When Os impurity in TaC (tantalum(IV) carbide) [Fm$\bar{3}$m] (rich limits set by the pure elements or spontaneous vacancies, ignoring other compounds) is calculated with RPBE on r2SCAN geometries (remark: the same calculation in r2SCAN missed its lab check), the equilibrium activation energy for diffusion by the Ta vacancy mechanism, relative to its most stable site (Ta-rich limit) is 6.69 eV, the equilibrium activation energy for diffusion by the C vacancy mechanism, relative to its most stable site (Ta-rich limit) is 5.58 eV, the equilibrium activation energy for diffusion by the Ta vacancy mechanism, relative to its most stable site (C-rich limit) is 6.28 eV and the equilibrium activation energy for diffusion by the C vacancy mechanism, relative to its most stable site (C-rich limit) is 6.82 eV.
When Sb impurity in Ta$_{2}$N (tantalum heminitride) [P$\bar{3}$1m] (rich limits set by the pure elements or spontaneous vacancies, ignoring other compounds) is calculated with optB86b-vdW on r2SCAN geometries (remark: the same calculation in r2SCAN missed its lab check; this route is in doubt), the equilibrium activation energy for diffusion by the Ta vacancy mechanism, relative to its most stable site (Ta-rich limit) is 5.47 eV and the equilibrium activation energy for diffusion by the Ta vacancy mechanism, relative to its most stable site (N-rich limit) is 3.93 eV.